Task: estimate the MACE-MPA-0 (machine-learned potential) result for AgNi5 (space group Pmmm).
Answer: shear modulus (Hill average) 68.09 GPa, Young's modulus (Hill average) 180.2 GPa, Poisson's ratio (Hill average) 0.323, longitudinal speed of sound in a polycrystal 5.333 km/s, transverse speed of sound in a polycrystal 2.725 km/s and elastic Debye temperature 395.8 K

Task: estimate the r2SCAN result for Mn2Fe2InGa3 (space group Fmmm) (remark: not the ground state; doubtful).
Answer: shear modulus (Hill average) 57.20 GPa, Young's modulus (Hill average) 144.6 GPa, highest zone-centre vibration of the computed cell 265.7 cm⁻¹, energy of mixing from MnFeGa2 and MnFeIn2 in the P4/mmm structure 42.78 meV/atom, Poisson's ratio (Hill average) 0.264 and longitudinal speed of sound in a polycrystal 4.793 km/s

Q: What does PET-OMat-S (machine-learned potential) give for TiNi4Ga (space group F-43m)?
A: The shear modulus (Hill average) is 76.01 GPa, the Young's modulus (Hill average) is 199.6 GPa, the elastic constant C11 is 244.9 GPa, the elastic constant C12 is 144.2 GPa, the elastic constant C44 is 100.2 GPa and the Poisson's ratio (Hill average) is 0.313.

Q: What does SevenNet-l3i5 (machine-learned potential) give for Zr4Cu3PdAl4 (space group P2/m)?
A: The shear modulus (Hill average) is 55.46 GPa, the Young's modulus (Hill average) is 144.5 GPa, the highest zone-centre vibration of the computed cell is 418.5 cm⁻¹, the energy of mixing from ZrCuAl and ZrPdAl in the Imma structure is -8.568 meV/atom, the Poisson's ratio (Hill average) is 0.302 and the longitudinal speed of sound in a polycrystal is 5.541 km/s.

Task: estimate the PBEsol result for Pt5AuIn2 (space group I4/mmm).
Answer: shear modulus (Hill average) 69.42 GPa, Young's modulus (Hill average) 188.0 GPa, elastic constant C11 323.0 GPa, elastic constant C12 137.6 GPa, elastic constant C13 183.3 GPa and elastic constant C33 279.0 GPa

Task: estimate the PET-OMat-S (machine-learned potential) result for Ti6AgGa (space group P-6m2).
Answer: shear modulus (Hill average) 50.28 GPa, Young's modulus (Hill average) 130.8 GPa, elastic constant C11 174.6 GPa, elastic constant C12 78.87 GPa, elastic constant C13 73.67 GPa and elastic constant C33 180.3 GPa

Q: What does SevenNet-l3i5 (machine-learned potential) give for SnGe4Se4Te (space group R3m)?
A: The shear modulus (Hill average) is 15.62 GPa, the Young's modulus (Hill average) is 40.95 GPa, the elastic constant C11 is 76.10 GPa, the elastic constant C12 is 27.84 GPa, the elastic constant C13 is 27.31 GPa and the elastic constant C33 is 34.60 GPa.

Q: What does GFN1-xTB (tight binding) give for SnSi2Ge3 (space group Cm)?
A: The shear modulus (Hill average) is 34.35 GPa, the Young's modulus (Hill average) is 89.30 GPa, the Poisson's ratio (Hill average) is 0.300, the Vickers hardness (empirical estimate) is 5.186 GPa, the longitudinal speed of sound in a polycrystal is 5.206 km/s and the transverse speed of sound in a polycrystal is 2.783 km/s.

Q: What does MACE-MPA-0 (machine-learned potential) give for CsKBi2O4 (space group C2)?
A: The shear modulus (Hill average) is 7.34 GPa, the Young's modulus (Hill average) is 18.98 GPa, the highest zone-centre vibration of the computed cell is 523.0 cm⁻¹, the energy of mixing from KBiO2 and CsBiO2 in the C2/c structure is 19.36 meV/atom, the Poisson's ratio (Hill average) is 0.293 and the longitudinal speed of sound in a polycrystal is 2.126 km/s.

Q: What does MACE-MPA-0 (machine-learned potential) give for Ba3Sr3B2P2O6 (space group P-6m2)?
A: The shear modulus (Hill average) is 33.25 GPa, the Young's modulus (Hill average) is 82.36 GPa, the highest zone-centre vibration of the computed cell is 1184 cm⁻¹, the energy of mixing from Sr3BPO3 and Ba3BPO3 in the P63/mmc structure is 14.82 meV/atom, the Poisson's ratio (Hill average) is 0.238 and the longitudinal speed of sound in a polycrystal is 4.757 km/s.

Measurements on Bi0.5Sb1.5Te3 (alloy, R-3m) find a shear modulus of 21.1 GPa (initial sample before powdering, 4 mass% excess Te, ultrasonic), a Young's modulus of 48 GPa (polycrystal, ball milled, spark plasma sintered, grain size about 0.5 um, PEM) and a Poisson's ratio of 0.28 (polycrystal, hot pressed).
Q: What does rVV10 give for BiSb3Te6 (space group Pm)?
A: The shear modulus (Hill average) is 19.92 GPa, the Young's modulus (Hill average) is 50.02 GPa and the Poisson's ratio (Hill average) is 0.255.

Q: What does r2SCAN give for PdTe2 (space group Pa-3)?
A: The shear modulus (Hill average) is 22.84 GPa, the Young's modulus (Hill average) is 62.35 GPa, the elastic constant C11 is 107.7 GPa, the elastic constant C12 is 61.56 GPa, the elastic constant C44 is 22.68 GPa and the Poisson's ratio (Hill average) is 0.365.

Q: What does PET-OMat-S (machine-learned potential) give for ZnInAsSe (space group R3m)?
A: The shear modulus (Hill average) is 24.24 GPa, the Young's modulus (Hill average) is 62.56 GPa, the elastic constant C11 is 86.91 GPa, the elastic constant C12 is 33.29 GPa, the elastic constant C13 is 28.31 GPa and the elastic constant C33 is 93.60 GPa.

Task: estimate the SevenNet-0 (machine-learned potential) result for MgHgTeSe (space group Cm).
Answer: shear modulus (Hill average) 12.39 GPa, Young's modulus (Hill average) 33.58 GPa, highest zone-centre vibration of the computed cell 255.3 cm⁻¹, energy of mixing from MgHgSe2 and MgHgTe2 in the Cm structure -7.888 meV/atom, Poisson's ratio (Hill average) 0.355 and longitudinal speed of sound in a polycrystal 3.136 km/s

Q: What does PET-OMat-S+D3(BJ) (machine-learned potential) give for Al3PAs2 (space group Pmm2)?
A: The shear modulus (Hill average) is 41.29 GPa, the Young's modulus (Hill average) is 105.2 GPa, the Poisson's ratio (Hill average) is 0.275, the Vickers hardness (empirical estimate) is 6.234 GPa, the longitudinal speed of sound in a polycrystal is 6.336 km/s and the transverse speed of sound in a polycrystal is 3.531 km/s.

Task: estimate the GFN1-xTB (tight binding) result for Ga4P2AsSb (space group P3m1).
Answer: shear modulus (Hill average) 27.67 GPa, Young's modulus (Hill average) 72.31 GPa, elastic constant C11 99.96 GPa, elastic constant C12 49.93 GPa, elastic constant C13 32.41 GPa and elastic constant C33 132.3 GPa